[WC] α-Cr: D(E) averaged from about 0.2 eV below to about 0.2 eV above EF = 0.674 states/eV per atom, average Fermi velocity = 5.453 10⁵ m/s
[PBE+SOC] rock-salt ZrC (Fm-3m): D(E) averaged from about 0.2 eV below to about 0.2 eV above EF = 0.150 states/eV per atom, average Fermi velocity = 5.405 10⁵ m/s